Computed values

compound & symmetry & system & method & result \\
\hline
alpha-MgH2 & P42/mnm & +2.25% [001]/[100] shear strain & PBEsol & Hill shear modulus 32.53 GPa; Hill-averaged Young's modulus 80.65 GPa; energy relative to the unstrained structure 0.579 meV/atom; shearing stress 0.820 GPa; Poisson's ratio νH in the Hill approximation 0.240 \\
CdZnTe2 & P-4m2 & - & PBEsol & Hill shear modulus 18.03 GPa; Hill-averaged Young's modulus 47.88 GPa; stiffness matrix element C11 74.52 GPa; stiffness matrix element C12 25.27 GPa; stiffness matrix element C13 38.91 GPa \\